Simulation summary

rhombohedral B13C2, O_B center (next to 5 B and 1 C), 1 in 52; LDA; mean density of states in a window of roughly ±0.4 eV centred on EF: 0.134 states/eV per atom
In3Al2P4As(010) (Imm2), 8.1 Å film; HISS; calculated band gap Eg: 1.94 eV
Cu3AgCd2I8 (C2); r²SCAN; orientationally averaged effective hole mass (harmonic average): 0.739 mₑ; mixing energy relative to Ag2CdI4 and Cu2CdI4 in the I-42m structure: 2.260 meV/atom
Cs2CaCl2IBr (Cmcm); GGA-PBEsol; formation energy per atom: -2.12 eV per atom
ScRu2Bi, (110) film, about 9 Å thick; HSE06; WF: 3.98 eV
ScAuIn (P63/mmc), (10-10) surface, 12.4 Å film; r²SCAN; mean density of states in a window of roughly ±0.2 eV centred on EF: 0.586 states/eV per atom
Ti2Ge (P-62m), (10-10) surface, 11.9 Å film; r²SCAN; mean density of states in a window of roughly ±0.2 eV centred on EF: 0.896 states/eV per atom
AgCuHgSnTe4 (I-4); LDA; calculated HOMO-LUMO energy gap ΔEHL: 0.000 eV
ScNiAl4 (P21/m), (110) surface, 3.8 Å film; AM05; calculated band gap Eg: 0.00 eV
Ta3SiGe5 (C2); r²SCAN; bulk modulus B: 169 GPa
ErPd2In (Fm-3m), (110) surface, 9.4 Å film; r²SCAN; WF: 3.60 eV
V3PdCu (I4mm), Cu_Pd^0 center, 25-atom cell; HSE06; mean density of states in a window of roughly ±0.4 eV centred on EF: 0.595 states/eV per atom